Within TPSSh, GaPSe4 [P-42c] is found to have a computed bandgap energy of 2.37 eV. SbSe2S3F [P1] (with the lattice vectors of AsSe2S3F) was studied in PET-MAD-S 1.6+D3(BJ) (machine-learned potential), where its lowest q = 0 optical phonon frequency ν_opt (minus sign if imaginary) equals 30.72 cm-1. Within HSE06 hybrid DFT, ZnSiN2 [R-3m] (+1% uniaxial strain parallel to [0001]) is found to have a computed minimum vertical band gap of 4.305 eV. Ag2KCsO4 [C2] (-3% biaxial strain in (001), no Poisson relaxation) was studied in GGA-PBEsol (remark: without LO-TO splitting), where its ω_max(Γ) equals 595 cm-1. Within HSE06 hybrid DFT, Zr2GeTiO8 [I-4] (with the lattice vectors of Zr2GeSiO8) is found to have a computed minimum vertical band gap of 5.357 eV. Within BEEF-vdW, MoTiS4 [R3m] is found to have a computed bandgap energy of 0.00 eV. Hf2In2N [R-3m] was studied in HSE12, where its mean density of states in a window of roughly ±0.2 eV centred on EF equals 0.279 states/eV per atom. SnSi4C5 [I-4] was studied in HSEsol, where its computed bandgap energy equals 2.42 eV. AlAuSiSe4 [I-4] was studied in PET-OMat-S (machine-learned potential), where its enthalpy of formation equals -0.47 eV per atom. Cd2YPO6 [R-3] was studied in r2SCAN meta-GGA, where its CBM effective mass equals 0.34 m₀. Within HSE12s, BeMgSrN2 [I4mm] is found to have a computed minimum vertical band gap of 1.368 eV and a harmonic average of the effective mass of holes over crystal directions of 0.691 m₀. YBa3 [Fm-3m] was studied in HSE06 hybrid DFT, where its cell volume per atom equals 53.8 Å³/atom. Ca4Mg [I4/m] was studied in TM, where its computed bandgap energy equals 0.00 eV. Within GGA-PBEsol, CdLi2I4 [P-42m] is found to have a static εr of 5.8. eta-Mn3N2 [I4/mmm] ((001) in-plane biaxial strain of -1.5%) was studied in HSE06 hybrid DFT, where its computed bandgap energy equals 0.00 eV. ScRbTe2 [P-3m1] was studied in DFT-LDA, where its bulk modulus B0 equals 35 GPa.